First-principles data

compound; functional; log10 of the free hole concentration p in cm⁻³; solid solubility as log10(atoms/cm³); supersaturation (μ − μ_sat) [eV]
CuGaO2 doped to 10^20.7 cm⁻³ with magnesium and prepared at a growth temperature of 1100 °C, a copper share of 0.5 and an anion share of 1; r²SCAN; 20.30; 21.49; -0.450